Calculations on Sn6CuAu5(11-20) (space group P-31m) (11.2 Å thin film) with DFT-r2SCAN yield a mean density of states in a window of roughly ±0.2 eV centred on EF of 0.404 states/eV per atom.

With DFT-PBEsol, we obtain for AlFe3Ge (space group R-3m) an elastic stiffness constant C13 of 73.18 GPa, an elastic stiffness constant C33 of 288.4 GPa, an elastic stiffness constant C44 of 60.15 GPa, a largest single-site spin moment (m_max) of 1.716 μ_B, a ν (Hill average) of 0.299 and a polycrystalline longitudinal sound velocity of 6.130 km/s.